Simulation summary

compound	functional	result
Cu Σ5(210) GB with a vacancy at its large-volume site	LDA (CP2K, on a learned potential's structure, transmission mesh ang: 130)	RA 0.132 fΩ m²
O jump along Si(0)-Si(+1)-O (entry 21, Si-Si distance 2.38 Å, Si-O-Si angle 127°) in model E of the Si(111)-SiO2 interface with a strain of -1.5% and a net charge of +1	hybrid DFT (HSE06)	formation energy E_f with respect to the atom in crystalline silicon and a host of the same charge -0.91 eV; ΔE of the hop 5.22 eV; migration energy barrier 5.22 eV
single S hop via Si⁰-Si²⁺-O (Si(001)/SiO2 interface, model B, entry #20, r(Si-Si) = 2.36 Å, θ(Si-O-Si) = 142°)	hybrid DFT (HSE06)	formation energy E_f relative to the atom in bulk crystalline Si -1.20 eV
O/Cr/V/Cr(110) at +3% strain	r2SCAN (our DFT code, four layers)	incremental adsorption energy of O from 1/2 to 1 ML coverage -3.16 eV
GB in Ru with boundary plane (10-12)	LDA (CP2K, unrelaxed, basis: double-ζ polarised, grid ry: 600, mesh ang: 28, reach ang: 12, transmission mesh ang: 130)	RA 0.554 fΩ m²
insertion CF(OH) + H3Si–NH2 → H3Si–CF(OH)–NH2	ωB97M-V (PySCF, def2-TZVPD, basis: def2-QZVPPD)	binding energy (BE) of the intermediate complex -62.60 kJ mol⁻¹
Si hopping along Si⁰-Si³⁺-O at a Si(110)/SiO2 interface, model G (entry 28: Si-Si 2.37 Å, Si-O-Si 144°) at -3.0% strain	hybrid DFT (HSE06)	formation energy E_f relative to the atom in bulk crystalline Si 3.48 eV; ΔE of the hop 0.940 eV; migration energy barrier 1.94 eV
indium impurity in a cavity of the amorphous Ti0.50Si0.50 overlayer at its contact with the silicon substrate (site 1, neighbouring 4 Ti and 5 Si, sample 23)	DFT (r2SCAN)	excess volume introduced by the dopant 15.4 Å³; residual energy following removal of the dopant impurity 0.00034 eV; abs(ΔV) remaining after removal of the dopant 0.19 Å³
substitutional Sn on Si site 3 of plane 4, with 4 Si nearest neighbors, in sample 2 of an amorphous Mo0.33Si0.67 contact to Si	DFT (r2SCAN)	excess volume introduced by the dopant 7.69 Å³; residual energy following removal of the dopant impurity 6e-05 eV; abs(ΔV) remaining after removal of the dopant 0.16 Å³
As for Ge in the film (site 5, with 5 Ti, 1 Ge and 1 Si as neighbours) at a contact of amorphous Ti0.33(Si,Ge)0.67 on Si0.5Ge0.5, sample 2	r2SCAN (our DFT code, on VASP's structure, k points: 4)	E_seg relative to the bulk -1.08 eV; shift in the Schottky barrier for electrons -0.027 eV
O* on the Ir(111)-supported Cu monolayer	r2SCAN (our DFT code, free layers: 2, k points: 12, layers: 4, smearing ev: 0.08, spin orbit: False)	incremental adsorption energy of O from 1/2 to 1 ML coverage 0.2 eV
oxygen on W(110) at +2% strain	the mean of r2SCAN and BEEF-vdW	oxygen adsorption energy (θ = 1/4 ML) -4.21 eV; adsorption energy of oxygen on increasing the coverage from 1/4 to 1/2 ML -4.16 eV; incremental adsorption energy of O from 1/2 to 1 ML coverage -3.63 eV; work function change at 1/4 ML -0.06 eV; O–surface stretching frequency at 1/4 ML 490 cm^-1; energy of surface–subsurface layer interchange in the presence of chemisorbed O 0.00 eV/atom
O* on the Ag(111)-supported Rh monolayer	r2SCAN (VASP, free layers: 2, k points: 12, layers: 4)	oxygen adsorption energy (θ = 1/4 ML) -3.20 eV
Pb hopping along O-Ge(for Si⁴⁺)-O at a Si(111)/SiO2 interface, model A (around 1: Si-O-Si 117° and 117°)	r2SCAN (VASP, relaxed, mesh: 1, repeats: 2x1x1, spin orbit: False)	formation energy E_f relative to the atom in bulk crystalline Si 0.33 eV
Σ13(320) GB in iridium with a substitutional chlorine solute at the expanded site	r2SCAN (our DFT code, on a learned potential's structure, grain ang: 15, mesh ang: 24, relaxed ang: 11)	grain boundary segregation energy per defect -3.39 eV
sample 1 of the Ge/amorphous Ti0.50Ge0.50 junction with Ge replaced by P at site 3 of the film (neighbour shell of 5 Ti and 2 Ge)	PET-MAD (a learned potential, unrelaxed)	E_seg relative to the bulk -0.8 eV
Ga for Si in plane 4 (site 1, with 1 Ge and 3 Si as neighbours) at a contact of amorphous Ti0.50(Si,Ge)0.50 on Si0.5Ge0.5, sample 4	HSE06+SOC	E_seg relative to the bulk -0.56 eV; shift in the Schottky barrier for electrons 0.531 eV
oxygen adsorbed on Hf(0001) with a subsurface Nb layer	HSE06 (VASP, free layers: 2, k points: 12, layers: 4)	oxygen adsorption energy (θ = 1/4 ML) -6.63 eV
Sn dopant occupying Si site 1 in layer 3 of an amorphous Ti0.50(Si,Ge)0.50 contact to Si0.5Ge0.5 (1 Ge and 3 Si nearest neighbors, sample 13)	HSE06 (VASP, unrelaxed, k points: 2, spin orbit: False)	E_seg relative to the bulk 0.14 eV; shift in the Schottky barrier for electrons -0.001 eV
the insertion of CCl2 into H3Si-SiH3	ωB97M-V (Psi4)	E_T − E_S of the attacking species 90.74 kJ mol⁻¹
oxygen on +3%-strained Ir_ML/Pt(111)	PET-MAD (a learned potential)	oxygen adsorption energy (θ = 1/4 ML) -3.65 eV; adsorption energy of oxygen on increasing the coverage from 1/4 to 1/2 ML -2.70 eV; incremental adsorption energy of O from 1/2 to 1 ML coverage -2.03 eV; O–surface stretching frequency at 1/4 ML 381 cm^-1
oxygen on a monolayer of Co on Cu on Ni(111) at -2% strain	r2SCAN (VASP, free layers: 2, layers: 4)	oxygen adsorption energy (θ = 1/4 ML) -2.69 eV; work function change at 1/4 ML 0.39 eV
oxygen on +4%-strained Ru_ML/Ir(111)	the mean of r2SCAN and BEEF-vdW	oxygen adsorption energy (θ = 1/4 ML) -3.15 eV; adsorption energy of oxygen on increasing the coverage from 1/4 to 1/2 ML -2.47 eV; energy of surface–subsurface layer interchange in the presence of chemisorbed O 0.20 eV/atom
Sb for Si in plane 1 (site 4, with 4 Ti and 3 Si as neighbours) at a contact of amorphous Ti0.50Si0.50 on Si, sample 1	HSE06+SOC	E_seg relative to the bulk -1.16 eV; shift in the Schottky barrier for electrons 0.051 eV
oxygen on +3%-strained Ti_ML/Re(0001)	the mean of r2SCAN and BEEF-vdW	oxygen adsorption energy (θ = 1/4 ML) -6.52 eV; work function change at 1/4 ML 0.19 eV; energy of surface–subsurface layer interchange in the presence of chemisorbed O 1.0 eV/atom
a Σ5(310) grain boundary in Co with S in hole 1	DFT (r2SCAN)	volume expansion per unit boundary area 0.577 Å; RA 1.247 fΩ m²
a Σ13(510) grain boundary in W with B in hole 1	DFT (r2SCAN)	grain boundary segregation energy per defect -4.61 eV; volume expansion per unit boundary area 0.360 Å; RA 1.005 fΩ m²
boron replacing silicon at site 2 (surrounded by 1 Hf and 3 Si) in atomic plane 1 of sample 4 of an amorphous Hf0.50Si0.50 contact on silicon	a tunnelling model on HSE06+SOC	base-10 logarithm of the contact resistivity in Ω·cm² -8.33
C-doped a-Ti0.50(Si,Ge)0.50/Si0.5Ge0.5 contact (sample 1, dopant on Ge site 3 in plane 3, with 2 Ge and 2 Si neighbors)	DFT (r2SCAN)	excess volume introduced by the dopant -16.1 Å³; residual energy following removal of the dopant impurity 0.00071 eV; abs(ΔV) remaining after removal of the dopant 0.23 Å³
a Σ9(114) grain boundary in Mo with O in hole 1 and C in hole 3	PET-MAD (a learned potential, grain ang: 16, relaxed ang: 11)	grain boundary segregation energy per defect -1.86 eV; grain boundary formation energy -0.97 J m-2; volume expansion per unit boundary area 0.700 Å
Sb hopping along Si⁰-Si²⁺-O at a Si(110)/SiO2 interface, model C (entry 46: Si-Si 2.36 Å, Si-O-Si 141°)	HSE06 (VASP, on a learned potential's structure, mesh: 2)	migration energy barrier 0.56 eV
phosphorus impurity in a cavity of the amorphous Ti0.50Si0.50 overlayer at its contact with the silicon substrate (site 2, neighbouring 3 Ti and 5 Si, sample 23)	a tunnelling model on HSE06+SOC	base-10 logarithm of the contact resistivity in Ω·cm² -8.86